DFT results

With r²SCAN+rVV10, we obtain for the etch step (*O)3Si(CH3) + HCl(g) → (*O)2SiCl(CH3) + *OH (HCl breaking the Si-O back bond) on a-SiO2 surface at a coverage of 4.1 Si-CH3 nm⁻² (Si site with initial Si-O bond lengths of 1.62, 1.64 and 1.67 Å and Si-C of 1.85 Å, cleavage of the 1.62 Å bond, 1.45 nm² surface cell) (remark: one patch of a glass that a learned potential made; one site of one small amorphous model; the saddle covers only part of the step) an outward dipole moment of the cell at the TS relative to the unreacted surface of -0.23 e Å.
With r²SCAN+rVV10, we obtain for the etch step (*Si)2(*SiF)SiF + H2O(g) + H2O(g) → (*Si)2(*SiF)Si(OH) + HF(g) + H2O(g) (H2O replacing F, with a second H2O as the proton's relay) on dimerized Si(100)-(2×1) with one terminal Si-F bond per dimer atom (in-plane cell area of 1.18 nm²) a change in outward dipole moment per cell after the reaction step and removal of any gaseous product, relative to the surface before the step of 0.24 e Å.